Computed values

Crystal  System  Functional  Remark  Result
crystalline Mo3TaN4 on amorphous Al2O3 with 2 O/nm² between them  -  DFT (r2SCAN)  a learned potential made the glass  work function of the metal surface exposed by separating the interface 4.618 eV; work of separation with slabs frozen at the interface geometry 2.423 J/m²
Co$_3$Ni on a HfSiO$_4$ substrate  -  DFT (r2SCAN)  a learned potential made the glass  work function of the metal surface exposed by separating the interface 4.364 eV; work of separation with slabs frozen at the interface geometry 1.234 J/m²
Si(110)/CoSi$_2$(110) heterointerface with Ga atoms occupying Si sites  1.59×10¹⁴ cm⁻²  DFT (r2SCAN)  the contact is strongly strained; an idealized interface; this method failed its lab check  energy difference ΔE (Co site in the bulk-like region of CoSi$_2$ minus main interfacial site) 0.71 eV
orthorhombic GeS(100)/cubic DyNiSb(110)  -  r2SCAN+rVV10  -  ideal work of separation (W$_{sep}$) 1.13 J/m²; smallest cross-interface atomic separation 2.28 Å; interfacial dipole shift 0.08 eV